Simulation summary

Within PBE+U, NiVO(PO$_{4}$) [C2/c] is found to have a theoretical band-gap energy of 1.39 eV.
PdGeF$_{8}$ [C2] was studied in r²SCAN (remark: without LO-TO splitting), where its highest optical phonon frequency at Γ equals 739 cm^-1.
Within r²SCAN, Heusler LuCu2In [Fm-3m] is found to have a formation energy per atom of -0.35 eV atom⁻¹.
PuSc$_{2}$Ru [Cmmm] was studied in PBE, where its V/N equals 21.3 Å³/atom.
Within r²SCAN, NaTlO$_{2}$ [R$\bar{3}$m] is found to have a V/N of 13.4 Å³/atom.
Within r2SCAN+U+rVV10, CsMnF$_{4}$ [P4/mbm] is found to have a theoretical band-gap energy of 1.77 eV.
LiYSe$_{2}$ [R$\bar{3}$m] was studied in r²SCAN, where its theoretical direct gap E$_{g}$^dir equals 3.15 eV.
Mn(NH$_{3}$)S [P$\bar{1}$] was studied in r2SCAN+rVV10, where its magnetic moment equals 0.00 μB per atom.
Within r²SCAN, MgCrAs$_{2}$ [P$\bar{3}$m1] is found to have a crystal density of 5.09 g/cm3, a formation energy ΔE$_{cp}$ relative to the most competing phases of 58 meV per atom, a cohesive energy of 3.21 eV atom⁻¹ and an electronic DOS g(E$_{F}$) of 0.31 per eV per atom.
Zn2GaPN4 [I-4] was studied in r²SCAN, where its formation energy per atom equals -0.59 eV atom⁻¹.
Sr$_{2}$SbI [Fd$\bar{3}$m] was studied in r2SCAN+rVV10, where its magnetic moment equals 0.00 μB per atom.
Within r²SCAN, YSeF [P4$_{2}$/mmc] is found to have a crystal density of 4.35 g/cm3, a formation energy ΔE$_{cp}$ relative to the most competing phases of 37 meV per atom and a cohesive energy of 5.69 eV atom⁻¹.
Within PBE, orthorhombic WP$_{2}$ is found to have a formation energy per atom of -0.41 eV atom⁻¹.
Within r2SCAN+U, kanonaite (MnAlSiO$_{5}$) is found to have a magnetic moment of 0.00 μB per atom.
Within r2SCAN+rVV10, LiSO$_{3}$F [R$\bar{3}$] is found to have a crystal density of 2.54 g/cm3 and a cohesive energy of 4.29 eV atom⁻¹.
Within r2SCAN+U+rVV10, MnTiI$_{5}$ [P$\bar{1}$] is found to have a crystal density of 4.94 g/cm3 and a formation energy ΔE$_{cp}$ relative to the most competing phases of 6 meV per atom.
Within r2SCAN+rVV10, Pb$_{29}$O$_{50}$ [C2/m] is found to have a magnetic moment of 0.00 μB per atom.
TlBi3O4Br2 [P4/mmm] was studied in r2SCAN+rVV10, where its V/N equals 20.4 Å³/atom.
Within HSE06, GeBrCl [Pmn2$_{1}$] is found to have a theoretical band-gap energy of 2.58 eV.
Within r2SCAN+U+rVV10, Cs2MnCl4 [I4/mmm] is found to have a V/N of 31.3 Å³/atom.
Na$_{4}$HgCd$_{2}$Zn [P$\bar{4}$m2] was studied in r²SCAN, where its crystal density equals 5.32 g/cm3, its formation energy ΔE$_{cp}$ relative to the most competing phases equals 51 meV per atom, its cohesive energy equals 1.13 eV atom⁻¹ and its electronic DOS g(E$_{F}$) equals 0.39 per eV per atom.
Within r2SCAN+U+rVV10, Cs$_{3}$Co$_{2}$(ClO$_{4}$)Cl$_{6}$ [Cmm2] is found to have a crystal density of 3.50 g/cm3.
Be(OH)$_{2}$ [C2] was studied in r2SCAN+rVV10, where its theoretical smallest direct bandgap minus fundamental bandgap of an isolated layer equals 0.12 eV, its depth of the highest occupied state below the vacuum level in an isolated layer equals 7.01 eV, its vacuum-level shift from one side of a freestanding layer to the other equals 0.00 eV, its theoretical ΔE$_{g}$ (free-standing 1L − bulk) equals 0.29 eV and its net sheet magnetisation of a free-standing layer equals 0 μB per nm².
Within r²SCAN, Li2Cu2O3 [C2/m] is found to have a theoretical direct gap E$_{g}$^dir of 1.55 eV.
Within r2SCAN+U, corrugated-layer LiFeO$_{2}$ is found to have a theoretical band-gap energy of 2.44 eV.
Within r²SCAN, RbTaTe$_{3}$ [P6$_{3}$/mmc] is found to have a formation energy per atom of -0.70 eV atom⁻¹.
Sc$_{5}$Sn$_{3}$ [P6$_{3}$/mcm] was studied in PBE, where its magnetic moment equals 0.00 μB per atom.
Within r2SCAN+U+rVV10, KMnWBr6 [Cm] is found to have a crystal density of 4.39 g/cm3.
Within r2SCAN+rVV10, NiAuO$_{2}$ [P6$_{3}$/mmc] is found to have a V/N of 11.2 Å³/atom.
Within PBE, double perovskite LiSm$_{2}$IrO$_{6}$ (remark: 4f moments left out) is found to have a maximum local moment m$_{max}$ of 0.75 μ_B, a magnetisation μ$_{0M}$ of 0.00 T, an unsigned degree of spin polarisation at E$_{F}$ of 0.0 % and a magnetic energy difference ΔE = E$_{other}$ − E$_{FM}$ (lowest-energy other order) of -2 meV per magnetic atom.
Within PBE, Be$_{10}$O$_{7}$N$_{2}$ [R3m] is found to have a V/N of 7.0 Å³/atom.
Within r2SCAN+U, Cs2Fe2U3O13 [R-3m] is found to have a maximum local moment m$_{max}$ of 3.64 μ_B, a magnetisation μ$_{0M}$ of 0.00 T and a magnetic energy difference ΔE = E$_{other}$ − E$_{FM}$ (lowest-energy other order) of -134 meV per magnetic atom.